Calculated properties

DFT-r2SCAN gives PrTh [R-3m, #166] a volume of 34.2 Å³/atom.
DFT-HSE06 gives La3ZnAlS7 [P63] a volume of 23.2 Å³/atom.
DFT-r2SCAN predicts that ScPd6Sn [Fm-3m] has a volume of 15.8 Å³/atom.
DFT-r2SCAN gives Hf₃ZrO₈ [I-42m, #121] a volume of 11.2 Å³/atom.